Calculated properties

Q: What does RPBE//rev-vdW-DF2 give for Ru(EtCp)(dmpd) adsorbed on Ru(0001) precovered with 0.6 dmpd per nm² (1.59 nm² cell, dmpd: 2,4-dimethylpentadienyl) (remark: the same calculation in rev-vdW-DF2 missed its lab check on clean surfaces; it binds differently on the clean surface)?
A: The ΔE_ads relative to the clean surface (positive = weaker adsorption) is 0.27 eV.